First-principles data

compound  system  functional  remark  O 1s XPS binding energy shift (initial-state approximation) referenced to the mean of all O sites in the defect-free film [eV]  ΔEB(O 1s, initial state) with respect to the same site in the defect-free cell [eV]
amorphous InGaZnO4 (cooled at 3 K/ps)  O atom (bonded to 1 In and 2 Ga; 2.30 Å from the defect) at interstitial H (charge -1; as H on metal; nearest metals Ga at 1.7 Å, Zn at 1.9 Å, Ga at 2.4 Å, Ga at 2.6 Å and Ga at 3.2 Å)  DFT-r2SCAN  not checked against measurements; a learned potential made the glass; usually not the lowest form at this charge; without the cell's charged background, about 0.2 eV higher per unit of positive charge; with the core hole its sign may differ  0.02  -0.59